DFT results

wurtzite GaN in P63mc, F on N's site next to Mg on Ga's site, in its lowest form at each charge by DFT-r2SCAN (remark: not checked against measurements) => ΔV_rel (q = -1, EF = EV) 7.1 Å³, relaxation volume for q = -1, EF at the CBM 1.4 Å³, change in formation energy per unit tensile biaxial strain in the (001) plane for charge state -1 with the Fermi level at the valence band maximum -34 meV/%, rate of change of the formation energy with uniaxial-stress tensile strain along [100], q = -1, Fermi energy at the valence band edge, lowest value over orientations -53 meV/%, max ∂E_form/∂ε for [100] uniaxial stress, tension positive, maximum taken over orientations, charge state q = -1, εF = VBM 48 meV/%
cubic Y₂O₃, N-Ge pair (NO–GeY), charge -1, spin 1/2, on the Y site with 6 O at a mean 2.28 Å, about C1 symmetry, nucleus: O with 3 Y at 2.13 to 2.22 Å, 2.98 Å from the atom with the most spin by DFT-HSE06 (remark: this charge is never the stable one) => principal component of A(¹⁷O) with the smallest absolute value -26.6 MHz, principal component of A(¹⁷O) with the second-largest magnitude -26.8 MHz, ¹⁷O HFC principal value Aii (greatest in magnitude) -49.1 MHz, core-polarization contribution to the ¹⁷O isotropic hyperfine coupling constant 5.71 MHz
GaAlSb₂ in P-4m2, Ru interstitial (Ruᵢ), ordered phase of the alloy by r²SCAN+rVV10 with HSE06 band edges (remark: a lower state may be missing; spin-orbit coupling matters here, and is left out; less sure for a partly filled d or f shell; a charge may not be stable) => charge-state transition level (1+/2+) referenced to the VBM 0.03 eV, charge-state transition level (1+/2+) under the CBM 1.06 eV, charge-state transition level (0/1+) referenced to the VBM 0.23 eV, charge-state transition level (0/1+) under the CBM 0.87 eV
monoclinic ZrO₂, H-Y pair (Hᵢ–Y(Zr)), charge 0, atom: Y with 7 O at 2.16 to 2.36 Å and 1 H at 2.73 Å, part of the defect by DFT-r2SCAN => net Bader charge on Y in the ground state 2.23 e
HF-induced splitting of MoO₂(OH)-OMoO₂OH (MoO₃ model cluster) at its Mo–O bond under aqueous conditions, with 4 extra explicit water molecules and 1 M etchant, route where the new group first attaches to the metal by ωB97M-V/C-PCM//B3LYP-D4 (remark: this method missed its lab check; the metal has fewer neighbors than in many solids, so may react far more easily than its film; the metal may hold too few waters; ωB97M-V's barriers on metals are below measured ones; forms with a further bridge, which can be much lower, were left out) => largest free energy barrier at 25 °C measured from the reactants or any preceding minimum 53.7 kJ/mol, base-10 logarithm of the per-bond Eyring rate in s⁻¹ at 25 °C and an etchant concentration of 1 mol L⁻¹ 3.4
bixbyite In₂O₃, Zn-Al pair (ZnIn–AlIn), charge 0, spin 1/2, on the In site with 6 O at a mean 2.18 Å and the In site with 6 O at a mean 2.19 Å, about C1 symmetry, nucleus: O with 1 Al at 1.99 Å and 2 In at 2.24 to 2.35 Å, with the most spin by DFT-HSE06 (remark: a lower, rearranged state exists) => p contribution to the site's PAW-sphere spin magnetisation 0.657 electrons
HfSiO4 in I41/amd, Sb on Hf's site, charge -2, spin 1/2, about D2d symmetry, nucleus: O with 1 Si at 1.65 Å and 2 Hf at 2.08 to 2.21 Å, 4.31 Å from the atom with the most spin, mean of 4 alike by DFT-HSE06 (remark: this charge is never the stable one) => principal component of A(¹⁷O) with the smallest absolute value -2.76 MHz, principal component of A(¹⁷O) with the second-largest magnitude -2.78 MHz, ¹⁷O HFC principal value Aii (greatest in magnitude) -3.80 MHz, core-polarization contribution to the ¹⁷O isotropic hyperfine coupling constant 0.08 MHz
interstitial oxygen near the Al₂O₃/Si(001) heterointerface, 0.6 Å into the Si from interface 2, the lower (001) face of Si against Al2O3, bonded to 2 Si at charge 0, bonded to 2 Al at charge -2 by DFT-HSE06 (remark: one site in one model; its depth differs with its charge; this method missed its lab check) => a_iso (29Si, atom with the most spin, q = -1) -280.9 MHz
interstitial O in amorphous In-Ga-Zn oxide (In:Ga:Zn = 2:1:1) by HSE06 (relaxed in HSE06) (remark: a learned potential made the glass; not checked against measurements; it may sooner change its charge at most sites; a lower hop is often missed) => standard deviation over sites of the lowest single-hop barrier (charge -2, the spare oxide ion moves on) 0.30 eV, standard deviation over sites of the lowest single-hop barrier (charge 0, the O-O bond passes to another pair of O) 0.25 eV
hydroxylated monoclinic HfO2(001), with 7.6 bridging OH per nm², then modified (OH replaced by Br: 3.8 per nm²), recoil ejection of Br from the surface, 1.06 nm² slab at 0 K, Br launched at 6.37 eV along the outward normal from 0.87 Å below the top atom, 2 bonds to substrate Hf, single run by r²SCAN molecular dynamics (remark: the fragment may still share charge with the slab where its flight was stopped) => force pulling the Br atom back toward the surface at 13.3 fs 2.05 eV/Å, force pulling the Br atom back toward the surface at 28.3 fs 2.24 eV/Å, force pulling the Br atom back toward the surface at 43.3 fs 1.93 eV/Å, force pulling the Br atom back toward the surface at 61.3 fs 1.51 eV/Å, force pulling the Br atom back toward the surface at 82.3 fs 1.12 eV/Å, force pulling the Br atom back toward the surface at 106.3 fs 0.79 eV/Å
an adatom of Si on free-standing monolayer 1T-SnS2 by r²SCAN+rVV10 (remark: at one charge the adatom has sunk in, nearly as a split interstitial; the same atoms are lower as another defect; such values missed their lab check) => charge-state transition level (1+/2+) referenced to the VBM -0.06 eV, charge-state transition level (1+/2+) under the CBM 2.01 eV, CTL (+2/+1) w.r.t. vacuum -7.17 eV, charge-state transition level (0/1+) referenced to the VBM 2.11 eV, charge-state transition level (0/1+) under the CBM -0.16 eV, CTL (+1/0) w.r.t. vacuum -5.00 eV
transition state of the gas-phase addition MoO2Br2 + SiH3N(CH3)2 → MoO(N(CH3)2)(SiH3O)Br2, on the singlet surface by ωB97X-D3(BJ) => r(Si–N) for the bond being broken 2.00 Å, Mayer bond order of the breaking Si–N bond 0.57, length of the developing molybdenum–nitrogen bond 2.15 Å, Mayer bond order (MBO) of the Mo–N bond being formed 0.63, length of the developing silicon–oxygen bond 1.83 Å, Mayer bond order (MBO) of the Si–O bond being formed 0.66
tetragonal GeO₂, Ga-Al pair (GaGe–AlGe), lowest-energy configuration for each charge state by DFT-HSE06 (remark: the supercell may bias an open shell's anisotropy; not checked against measurements) => lowest principal elastic dipole moment at charge -1 and EF = Ev (positive sign: defect expands the lattice) 1.5 eV, intermediate principal value of the elastic dipole tensor (positive = expansive) for charge state -1, Fermi level at the VBM 6.4 eV, largest principal elastic dipole component, q = -1, Fermi level referenced to and set at the VBM (positive sign for lattice dilation) 8.0 eV
one Se atom on free-standing monolayer 1H-WSe2 with two Se vacancies, one in each face and as close as they can be, at the transition state for permeation by r²SCAN+rVV10 (remark: bonds of the sheet break open; changing places with one of the sheet's atoms may be far easier) => distance from the midplane of the sheet 0.00 Å, Bader effective charge of Se -0.67 e, PAW-sphere magnetic moment of Se 0.07 μ_B, minimum interatomic distance d_min between guest selenium and the sheet's tungsten 2.35 Å, maximal single-atom displacement in the host sheet 0.74 Å, E_def(sheet) 4.68 eV
gas-phase reaction Hf(CH3O)(MeCp)2(CH3) + B(OH)(OSiH3)2 → Hf(OB(OSiH3)2)(CH3O)(MeCp)2 + CH4, second reactant: a molecular model of boron's hydroxyl; surface modeled: silica by ωB97M-V//ωB97X-D3(BJ) (remark: not checked against measurements; another of the model's groups binds in the highest saddle, which may lie too low) => Δ‡H at 298 K (singlet PES, referenced to separated reactants) 10.8 kJ/mol
clean (010) face of orthorhombic NiSi (Pnma, shortest axis b), C atom (bonded to 3 H and N) of intact adsorbed MeNH2, adsorbate coverage of 0.89 per nm² by PBEsol ΔSCF on r²SCAN+rVV10 geometries (remark: its lab check passed, but had no case like this; the thin slab distorts; the surface is metastable, as it has a lower form) => C 1s BE (vs. EF, one-point calibration to experiment) 286.62 eV